Within DD-PBE0 on HSE06 geometries, a gold interstitial defect in α-quartz SiO2 (P3221) (charge +2, spin 1/2, about C2 symmetry, nucleus: Si with 4 O at 1.59 to 1.66 Å, 3.33 Å from the atom with the most spin, mean of 2 alike) (remark: the isotropic part lacks core polarization) is found to have an isotropic hyperfine constant a(²⁹Si) of 2.87 MHz and an anisotropic ²⁹Si hyperfine constant b (A∥ = a + 2b) of -0.31 MHz.
An iron interstitial defect neighboring a hydrogen interstitial defect in Si-I (charge +1, spin 1, about Cs symmetry, nucleus: Si with 4 Si at 2.34 to 2.53 Å and 1 Fe at 2.35 Å, 2.35 Å from the atom with the most spin) was studied in HSE06 hybrid DFT (remark: rough, as it's sensitive to the k-mesh; the isotropic part lacks core polarization), where its isotropic hyperfine constant a(²⁹Si) equals 35.5 MHz and its anisotropic ²⁹Si hyperfine constant b (A∥ = a + 2b) equals 4.28 MHz.
Within r²SCAN on HSE06 geometries, a vacancy of C in 3C-SiC (F-43m) (3C polytype, charge +1, spin 1/2, about Cs symmetry, nucleus: Si with 4 C at 1.88 to 1.89 Å, 5.44 Å from the atom with the most spin, mean of 4 alike) (remark: the isotropic part lacks core polarization) is found to have an isotropic hyperfine constant a(²⁹Si) of -10.8 MHz and an anisotropic ²⁹Si hyperfine constant b (A∥ = a + 2b) of -1.29 MHz.
Within HSE06 hybrid DFT, Pt on Si's site in β-Si3N4 (P63/m) (charge -1, spin 1/2, about C1 symmetry, nucleus: Si with 4 N at 1.66 to 1.75 Å, 3.18 Å from the atom with the most spin, mean of 2 alike) (remark: the isotropic part lacks core polarization) is found to have an isotropic hyperfine constant a(²⁹Si) of 9.91 MHz and an anisotropic ²⁹Si hyperfine constant b (A∥ = a + 2b) of -1.13 MHz.